{"formula": "MoPt5", "sg": "Cmmm", "xc": "MACE-MPA-0 (machine-learned potential)", "minimum optical phonon frequency ω_min at the Γ point (imaginary modes negative) [cm-1]": 90.52}
{"formula": "Ti₆CrGa₅", "sg": "Immm, #71", "xc": "SevenNet-0 (machine-learned potential)", "minimum optical phonon frequency ω_min at the Γ point (imaginary modes negative) [cm-1]": 29.67}
{"formula": "In₄AlAs₃Sb₂", "sg": "Cm, #8", "xc": "PBEsol", "minimum optical phonon frequency ω_min at the Γ point (imaginary modes negative) [cm-1]": 34.08}
{"formula": "V₉W", "sg": "P2₁/m, #11", "xc": "MACE-MPA-0 (machine-learned potential)", "minimum optical phonon frequency ω_min at the Γ point (imaginary modes negative) [cm-1]": 93.84}
{"formula": "Sc₂SbBi", "sg": "Pbcm, #57", "xc": "PBEsol", "minimum optical phonon frequency ω_min at the Γ point (imaginary modes negative) [cm-1]": 56.57}
{"formula": "Sc₅In₄Ga", "sg": "P4/mmm, #123", "xc": "PBEsol", "minimum optical phonon frequency ω_min at the Γ point (imaginary modes negative) [cm-1]": 48.05}
{"formula": "BaMnIrAs₂", "sg": "I-4m2, #119", "xc": "PBEsol", "remark": "not the ground state", "minimum optical phonon frequency ω_min at the Γ point (imaginary modes negative) [cm-1]": 80.52}
{"formula": "Ga2Sn2Bi", "sg": "I4/mmm", "xc": "PET-OMat-S (machine-learned potential)", "minimum optical phonon frequency ω_min at the Γ point (imaginary modes negative) [cm-1]": 38.86}
{"formula": "AgIn₂AsSe₂", "sg": "I-4m2, #119", "xc": "PBEsol", "minimum optical phonon frequency ω_min at the Γ point (imaginary modes negative) [cm-1]": 30.64}
{"formula": "Ti₃TaNb₂Ru₆", "sg": "P-3m1, #164", "xc": "SevenNet-l3i5 (machine-learned potential)", "minimum optical phonon frequency ω_min at the Γ point (imaginary modes negative) [cm-1]": -82.81}
{"formula": "W₄Mo₂C₃", "sg": "Cm, #8", "xc": "MACE-MPA-0 (machine-learned potential)", "minimum optical phonon frequency ω_min at the Γ point (imaginary modes negative) [cm-1]": 91.31}
{"formula": "ZrGa₂Al", "sg": "I-4m2, #119", "xc": "MACE-MPA-0 (machine-learned potential)", "minimum optical phonon frequency ω_min at the Γ point (imaginary modes negative) [cm-1]": 59.46}
{"formula": "MoMnAs", "sg": "F-43m", "xc": "PET-OMat-S (machine-learned potential)", "minimum optical phonon frequency ω_min at the Γ point (imaginary modes negative) [cm-1]": 204.3}
{"formula": "CsMgBi", "sg": "P4/nmm, #129", "xc": "r2SCAN", "minimum optical phonon frequency ω_min at the Γ point (imaginary modes negative) [cm-1]": 46.82}
{"formula": "TiPd₂Au₄", "sg": "C2/m, #12", "xc": "EAM (force field)", "minimum optical phonon frequency ω_min at the Γ point (imaginary modes negative) [cm-1]": 64.61}
{"formula": "ScSeCl", "sg": "Pmmn, #59", "xc": "PET-MAD-S 1.6+D3(BJ) (machine-learned potential)", "minimum optical phonon frequency ω_min at the Γ point (imaginary modes negative) [cm-1]": 83.74}
{"formula": "Ba2PtPd", "sg": "P21/m", "xc": "SG4", "minimum optical phonon frequency ω_min at the Γ point (imaginary modes negative) [cm-1]": 43.12}
{"formula": "Nb₄GeSe₈", "sg": "F-43m, #216", "xc": "PBEsol", "minimum optical phonon frequency ω_min at the Γ point (imaginary modes negative) [cm-1]": -67.96}
{"formula": "Co₂Ni₂Cu₃", "sg": "R-3m, #166", "xc": "PBEsol", "minimum optical phonon frequency ω_min at the Γ point (imaginary modes negative) [cm-1]": 61.14}
{"formula": "YMnGe", "sg": "P4/nmm, #129", "xc": "r2SCAN", "remark": "doubtful", "minimum optical phonon frequency ω_min at the Γ point (imaginary modes negative) [cm-1]": 109.6}
{"formula": "Ba₂HgAsSb", "sg": "P2₁/m, #11", "xc": "PBEsol", "minimum optical phonon frequency ω_min at the Γ point (imaginary modes negative) [cm-1]": 29.45}
{"formula": "Ag₂AlBSe₄", "sg": "I-4, #82", "xc": "PBEsol", "minimum optical phonon frequency ω_min at the Γ point (imaginary modes negative) [cm-1]": 21.48}
{"formula": "MnFeB3", "sg": "Cmcm", "xc": "PBEsol", "minimum optical phonon frequency ω_min at the Γ point (imaginary modes negative) [cm-1]": 151.0}
{"formula": "Y₂RhZn₆", "sg": "P-3m1, #164", "xc": "PBEsol", "minimum optical phonon frequency ω_min at the Γ point (imaginary modes negative) [cm-1]": 83.59}
{"formula": "Ni2SnSb", "sg": "Pmmn", "xc": "PBEsol", "minimum optical phonon frequency ω_min at the Γ point (imaginary modes negative) [cm-1]": 73.61}
{"formula": "Ta₂PtAl₃", "sg": "P6₃/mmc, #194", "xc": "EAM (force field)", "remark": "doubtful: it relaxed to a cell whose proportions differ from the given one's by over 8%", "minimum optical phonon frequency ω_min at the Γ point (imaginary modes negative) [cm-1]": -55.38}
{"formula": "Sr₂AlGeP", "sg": "P2₁/m, #11", "xc": "PET-OMAD-S (machine-learned potential)", "minimum optical phonon frequency ω_min at the Γ point (imaginary modes negative) [cm-1]": 55.50}
{"formula": "InNiGe", "sg": "F-43m", "xc": "PET-OMat-S (machine-learned potential)", "minimum optical phonon frequency ω_min at the Γ point (imaginary modes negative) [cm-1]": 140.6}
{"formula": "Hf5CN4", "sg": "I4/mmm", "xc": "PBEsol", "minimum optical phonon frequency ω_min at the Γ point (imaginary modes negative) [cm-1]": 89.86}
{"formula": "IrCo₂Ag", "sg": "R-3m, #166", "xc": "r2SCAN", "minimum optical phonon frequency ω_min at the Γ point (imaginary modes negative) [cm-1]": 36.84}
{"formula": "AgCdAlTe₃", "sg": "Cm, #8", "xc": "PET-OMat-S (machine-learned potential)", "minimum optical phonon frequency ω_min at the Γ point (imaginary modes negative) [cm-1]": 30.48}
{"formula": "CaRuRhAs2", "sg": "I-4m2", "xc": "PET-OMAD-S (machine-learned potential)", "remark": "doubtful: it relaxed to a cell whose proportions differ from the given one's by over 8%", "minimum optical phonon frequency ω_min at the Γ point (imaginary modes negative) [cm-1]": 129.5}